Computed values

[PBEsol] EuAgTeF (P4/nmm, tetragonal), in the unit cell of EuAgSeF: total magnetic moment per atom = 1.75 Bohr magnetons per atom
[TPSS] WPt2Ni (I4/mmm, tetragonal), in the unit cell of TaPt2Ni: total magnetic moment per atom = 0.00 Bohr magnetons per atom